Computed values

r2SCAN+rVV10 run on amorphous As2Se3, reaction As-Se + HF → As-F + H-Se of one molecule with one As-Se bond, at one 2.49 Å bond picked for a low transition state, with the attacked As bonded to 3 Se, and the leaving Se to 2 As at an angle of 90° to the bond, in the product (remark: a learned potential made the glass) finished: interatomic distance from the attacked As center to the leaving-group Se = 4.08 angstrom, distance from the molecule-derived F to the attacked As site = 1.81 angstrom, F(molecule)–H(transferred) distance = 2.75 angstrom, Se(leaving)–H(transferred) distance = 1.48 angstrom